Simulation summary

WC gives LiHTe (space group Pmc2<sub>1</sub>) a volume of 22.4 Å³/atom.
r²SCAN gives Ga<sub>2</sub>Li<sub>2</sub>Se<sub>3</sub>Te (space group C2) a lowest optical phonon at the zone centre (negative if imaginary) of 66.85 cm⁻¹.